Calculated properties

the reaction CH3CH2CH2CH2* → CH3CH2CH2CH* + H* on Si-terminated NbSi2(10-12) by RPBE//rev-vdW-DF2 (remark: not checked against measurements) => energy of reaction with all species adsorbed separately 0.37 eV
aqueous acidic Si–N hydrolysis in a silicon nitride cluster model (ring Si(NH2)2NH(SiH2NH)2, site Si(NH2)2-NH, acid H3O⁺), 3 further explicit waters, etchant at 1 mol/L, associative path by B3LYP-D4/C-PCM (remark: this method missed its lab check; probably overstates the barrier, as another protonated group would leave first; another path, with a much lower barrier, may be taken instead; ωB97M-V's Si-N barriers are far below those from measured etch rates) => G(top) − G(bottom) at 25 °C for the two points that set the ωB97M-V barrier 58.5 kJ/mol
dissociation of adsorbed SiF2I2 into SiF2I* and I* on Si-terminated t-MoSi2(112) (tetragonal) by rev-vdW-DF2 => r(Si···I) of the scissile bond in the transition structure 2.50 Å, magnitude of the imaginary vibrational wavenumber at the saddle point, slab kept rigid 80 cm^-1, transition-state net Bader charge of the adsorbate -0.19 e, E_ZPE(TS) − E_ZPE(IS) -0.02 eV
Me-amd* + HCOOH* → HMe-amd* + HCOO* on the Ir(111) surface, HMe-amd: N,N'-dimethylacetamidine, Me-amd: N,N'-dimethylacetamidinate by rev-vdW-DF2 => r(O···H) of the scissile bond in the transition structure 1.12 Å, length of the forming N-H bond in the transition state 1.42 Å, magnitude of the imaginary vibrational wavenumber at the saddle point, slab kept rigid 316 cm^-1, transition-state net Bader charge of the adsorbate -0.24 e, E_ZPE(TS) − E_ZPE(IS) -0.06 eV